Simulation summary

Q: What does BEEF-vdW on rev-vdW-DF2 geometries give for an ordered monolayer of the alkene C10H20 (Si-H* + R-CH=CH2 → Si-CH2CH2R*, R = octyl) on H-capped Si(111) (every first-layer Si bearing a single H) (areal density 3.91 nm⁻², 2-molecule supercell) (remark: not checked against measurements)?
A: The reaction energy per molecule (from the uncoated surface and the gas, negative if favourable) is -1.69 eV.

Q: What does optB88-vdW on rev-vdW-DF2 geometries give for an ordered monolayer of the carboxylic acid C12H24O2 (R-COOH → RCOO* + ½ H2, R = undecyl) on bare Cu(100) (3.94 molecules per nm², 1 per cell) (remark: not checked against measurements)?
A: The reaction energy per molecule (from the uncoated surface and the gas, negative if favourable) is -2.26 eV.

Task: estimate the rev-vdW-DF2 result for an ordered monolayer of the thiol C11H24OS (R-SH → RS* + ½ H2, R = 11-hydroxyundecyl) on bare Mo(110) (3.58 molecules per nm², 1 per cell) (remark: not checked against measurements).
Answer: reaction energy per molecule (from the uncoated surface and the gas, negative if favourable) -3.50 eV, reaction energy per area (from the uncoated surface and the gas, negative if favourable) -12.5 eV/nm² and work function of the uncoated surface 4.82 eV

Q: What does BEEF-vdW on rev-vdW-DF2 geometries give for an ordered monolayer of the silanetriol C7H10O3Si (O-H* + R-Si(OH)3 → O-Si(OH)2R* + H2O, R = benzyl) on α-cristobalite SiO2(101) surface with 4.9 single silanol groups per nm² (areal density 4.9 nm⁻², 2-molecule supercell) (remark: not checked against measurements; the silanes aren't cross-linked)?
A: The reaction energy per molecule (from the uncoated surface and the gas, negative if favourable) is -0.48 eV.

Q: What does BEEF-vdW on rev-vdW-DF2 geometries give for an ordered monolayer of the thiol C11H24OS (R-SH → RS* + H*, R = 11-hydroxyundecyl, H* on a surface anion) on clean monoclinic HfO2(001) (areal density 3.79 nm⁻², 1-molecule supercell) (remark: not checked against measurements)?
A: The reaction energy per molecule (from the uncoated surface and the gas, negative if favourable) is -1.68 eV.

Q: What does BEEF-vdW on rev-vdW-DF2 geometries give for an ordered monolayer of the thiol C11H24OS (R-SH → RS* + H*, R = 11-hydroxyundecyl, H* on a surface anion) on clean monoclinic WO3(001) (areal density 1.84 nm⁻², 1-molecule supercell) (remark: not checked against measurements; protons moved, so the layer isn't quite the equation's product)?
A: The reaction energy per molecule (from the uncoated surface and the gas, negative if favourable) is -1.26 eV.

Task: estimate the rev-vdW-DF2 result for an ordered monolayer of the phosphonic acid C11H25O3P (R-PO(OH)2 → RPO3H* + H*, R = undecyl, H* on a surface anion) on bare anatase TiO2(101) (2.58 molecules per nm², 1 per cell) (remark: not checked against measurements).
Answer: reaction energy per molecule (from the uncoated surface and the gas, negative if favourable) -3.03 eV and reaction energy per area (from the uncoated surface and the gas, negative if favourable) -7.8 eV/nm²

Q: What does rev-vdW-DF2 give for an ordered monolayer of the thiol C11H24S (R-SH → RS* + ½ H2, R = undecyl) on bare W(110) (3.54 molecules per nm², 1 per cell) (remark: not checked against measurements)?
A: The reaction energy per molecule (from the uncoated surface and the gas, negative if favourable) is -3.34 eV, the reaction energy per area (from the uncoated surface and the gas, negative if favourable) is -11.8 eV/nm² and the work function of the uncoated surface is 5.07 eV.

Task: estimate the r²SCAN+rVV10 on rev-vdW-DF2 geometries result for an ordered monolayer of the phosphonic acid C2H7O3P (R-PO(OH)2 → RPO3H* + H*, R = ethyl, H* on a surface anion) on bare Cu2O(111) (4.84 molecules per nm², 3 per cell) (remark: not checked against measurements; a non-stoichiometric surface may be more stable; not every molecule is bonded to the surface; protons moved, so the layer isn't quite the equation's product; includes a rearrangement of the surface).
Answer: reaction energy per molecule (from the uncoated surface and the gas, negative if favourable) -2.27 eV

Q: What does optB88-vdW on rev-vdW-DF2 geometries give for an ordered monolayer of the phosphonic acid C11H23O3P (R-PO(OH)2 → RPO3H* + H*, R = undec-10-enyl, H* on a surface anion) on bare α-Al2O3(0001) (2.56 molecules per nm², 1 per cell) (remark: not checked against measurements; protons moved, so the layer isn't quite the equation's product; includes a rearrangement of the surface)?
A: The reaction energy per molecule (from the uncoated surface and the gas, negative if favourable) is -5.49 eV.

Q: What does rev-vdW-DF2 give for an ordered monolayer of the amine C6H7N (R-NH2 → RNH2*, R = phenyl) on unmodified ruthenium (0001) (areal density 3.17 nm⁻², 1-molecule supercell) (remark: not checked against measurements)?
A: The reaction energy per molecule (from the uncoated surface and the gas, negative if favourable) is -1.35 eV, the reaction energy per area (from the uncoated surface and the gas, negative if favourable) is -4.3 eV/nm² and the work function of the uncoated surface is 5.35 eV.

Task: estimate the rev-vdW-DF2 result for an ordered monolayer of the thiol C10H5F17S (R-SH → RS* + H*, R = 1H,1H,2H,2H-perfluorodecyl, H* on a surface anion) on bare monoclinic ZrO2(-111) (2.25 molecules per nm², 1 per cell) (remark: not checked against measurements).
Answer: reaction energy per molecule (from the uncoated surface and the gas, negative if favourable) -2.00 eV and reaction energy per area (from the uncoated surface and the gas, negative if favourable) -4.5 eV/nm²

Task: estimate the r²SCAN+rVV10 on rev-vdW-DF2 geometries result for an ordered monolayer of the thiol C8H18S (R-SH → RS* + ½ H2, R = octyl) on adsorbate-free TiN(100) (areal density 3.2 nm⁻², 2-molecule supercell) (remark: not checked against measurements).
Answer: reaction energy per molecule (from the uncoated surface and the gas, negative if favourable) -1.86 eV and work function of the uncoated surface 2.79 eV

Task: estimate the r²SCAN+rVV10 on rev-vdW-DF2 geometries result for an ordered monolayer of the carboxylic acid C5H10O2 (R-COOH → RCOO* + ½ H2, R = butyl) on unmodified silver (111) (areal density 5.56 nm⁻², 2-molecule supercell) (remark: not checked against measurements).
Answer: reaction energy per molecule (from the uncoated surface and the gas, negative if favourable) -0.78 eV and work function of the uncoated surface 4.53 eV

Q: What does BEEF-vdW on rev-vdW-DF2 geometries give for an ordered monolayer of the carboxylic acid C13H26O2 (R-COOH → RCOO* + ½ H2, R = dodecyl) on unmodified cobalt (0001) (areal density 5.44 nm⁻², 2-molecule supercell) (remark: not checked against measurements)?
A: The reaction energy per molecule (from the uncoated surface and the gas, negative if favourable) is -1.33 eV and the work function of the uncoated surface is 5.14 eV.